{"compound": "monoclinic Rb2SHBr", "space_group": "P21/m, #11", "method": "HSE06 hybrid DFT", "calculated VBM–CBM gap [eV]": 4.54}
{"compound": "monoclinic C2H6CsNO4S2", "space_group": "P21/c, #14", "method": "HSE06 hybrid DFT", "calculated VBM–CBM gap [eV]": 7.40}